Simulation summary

* ordered InAs<sub>0.75</sub>Sb<sub>0.25</sub> (space group Amm2): r²SCANh (remark: doubtful: it includes the strain energy of another functional's geometry) total-energy difference E − E(ordered I-42m) 7.915 meV per atom